r²SCAN gives a free-standing 0.8 nm thick (100) film of CuAl2 [I4/mcm] (8 atomic layers, both faces Al-terminated and cut 1.09 Å above the next Al layer) a density of states at the Fermi level of 0.226 states/(eV atom). B2GP-PLYP-D3(BJ)//ωB97X-D3(BJ) predicts that the gas-phase dissociative electron attachment e⁻ + PMe2(OSiMe3) → PMe(OSiMe3) + CH3⁻ (remark: not checked against measurements) has a thermochemical threshold energy at 0 K of 3.02 eV. transition-state theory on rev-vdW-DF2//r²SCAN+rVV10 gives the reaction [C4H9S]* + Hf(NMe2)4 → NMe2* + [C4H9S]Hf(NMe2)3 (Hf(NMe2)4 = tetrakis(dimethylamido)hafnium) at a full inhibitor layer of butanethiol (bound by BuSH + OH* → C4H9S* + H2O; 5.2 per nm²), less one molecule per cell, on amorphous InGaZnO₄ film surface with an areal OH density of 6.9/nm² (at a gas pressure of 10 Pa, in a 1.16 nm² simulation cell) (remark: not checked against measurements; from a constrained structure, not a true saddle; one patch of a glass that a learned potential made; the slab has a lower form; with estimated vibrations) a log10 of the net rate per site in s⁻¹, ignoring competing reactions (150 °C) of -20.5, a log10 of the net rate per site in s⁻¹, ignoring competing reactions (250 °C) of -17.6 and a log10 of the net rate per site in s⁻¹, ignoring competing reactions (350 °C) of -15.6. r²SCAN+rVV10 with HSE06 band edges predicts that C at an interstitial site (Cᵢ) in alpha-GeSe (remark: a charge may not be stable; a lower state may be missing) has a highest stable charge of 2 e.